Computed values

PBEsol gives a 2D sheet of TiBr₃ a lattice parameter a of 6.221 Å, a unit cell dimension b of 10.93 Å, a mean nearest-neighbour (NN) spacing of 2.526 Å, an out-of-plane distance between the outermost atoms of 3.087 Å, a minimum first-shell distance around Br of 2.507 Å and a longest Br–neighbour distance in the first coordination sphere of 2.584 Å.
PBEsol predicts that ordered In₀.₅Ga₀.₅As₀.₅P₀.₅ (Pmn2₁, no. 31) has a lowest ω_opt(Γ) (< 0 if imaginary) of 60.13 1/cm.
PET-OMat-S+D3(BJ) (machine-learned potential) gives Si3As3N (P63/m) (-1.5% biaxial strain in the (0001) plane) a cell volume per atom of 20.0 Å3/atom.
PET-OMAD-S (machine-learned potential) gives HgBiAlTe₄ (I-4, no. 82) a bulk elastic modulus of 26 GPa.
PBEsol predicts that WCo₂Al (Fm-3m, no. 225) (collinear AFM, moments changing sign from one (001) plane to the next) has a net magnetization of 0.00 μB per atom.
PET-OMat-S (machine-learned potential) gives Fe9MnPtPd (Pm) a cell volume per atom of 12.4 Å3/atom.
PBE predicts that Mg3SnGe2Si2N8 (P1) (remark: doubtful) has an electron band mass of 0.86 m₀.
r2SCANh predicts that K₂WO₄ (C2/m, no. 12) (P = 12 GPa) has a calculated direct band gap of 6.336 eV.
PBE+D3(BJ) predicts that Hg₃AsSe₄I (P6₃mc, no. 186) has a cell volume per atom of 28.6 Å3/atom.
LDA predicts that CoNi₃Ge₂Si₂ (Pm, no. 6) (biaxial ε_∥ = -0.75%, (001) plane) has a density of states within about 0.2 eV of the Fermi energy of 0.310 states/eV per atom.
SCAN predicts that Ir₂PtNiSi₄ (Pm, no. 6) (remark: doubtful: it includes the strain energy of another functional's geometry) has an E_form of -0.73 eV/atom.
r2SCAN gives HfZrO4 (Pc) (at 4 GPa) a cell volume per atom of 11.3 Å3/atom.
PBEsol gives Zr₂Te₃ (R-3, no. 148) a calculated VBM–CBM gap of 0.00 eV.
PBEsol predicts that ordered AlP₀.₅As₀.₅ (P3m1, no. 156) has a low-frequency dielectric constant of 11.1.
PBE+D3(BJ) gives Sn2S3Se (Imm2) (-0.75% biaxial strain in the (001) plane) a cell volume per atom of 24.1 Å3/atom.
MACE-MPA-0 (machine-learned potential) predicts that InGaNAs (P3m1, no. 156) (biaxial ε_∥ = -0.5%, (11-20) plane) has a total energy per atom referenced to zero strain of 0.370 meV/atom and an avg. in-plane stress (+ = tension) of -0.603 GPa.